crystal & method & computed direct gap E$_{g}$^dir [eV] \\
\hline
InVO$_{4}$-V & r²SCAN & 1.98 \\